We ran PBEsol on trigonal Al6N5P (P3m1) (biaxial ε_∥ = -1%, (0001) plane) and found that its atomic volume is 12 Å³/atom.
When trigonal PbCdSb4O12 (P-31m) is calculated with SevenNet-l3i5 (machine-learned potential), the atomic volume is 14 Å³/atom.
We ran GFN1-xTB (tight binding) on trigonal SnGeSi (P-3m1) (under uniaxial strain of -1.5% in the [11-20] direction) and found that its atomic volume is 26 Å³/atom.
We ran PBEsol on hexagonal CoPdSi (P-62m) (collinear AFM, moments changing sign from one (0001) plane to the next) and found that its atomic volume is 12 Å³/atom.